At the r²SCAN level, Au2HfSc (No. 123) shows an interband contribution to ε2 at 0.5 eV of 67, an interband contribution to ε2 at 0.75 eV of 40, an interband contribution to ε2 at 1 eV of 17, an interband contribution to ε2 at 1.25 eV of 11, an interband contribution to ε2 at 1.5 eV of 9.9 and an interband contribution to ε2 at 2 eV of 8.2.

At the r²SCAN level, BaRuZn2In (P4/mmm) shows an interband contribution to ε2 at 3 eV of 8.1 and an interband contribution to ε2 at 5 eV of 7.7.

At the r²SCAN level, Y2Ni4Sn3 (Cmce) shows an interband contribution to ε2 at 3 eV of 12 and an interband contribution to ε2 at 5 eV of 9.3.

At the r²SCAN level, GeMn2Ta (No. 139) shows an interband contribution to ε2 at 3 eV of 15 and an interband contribution to ε2 at 5 eV of 10.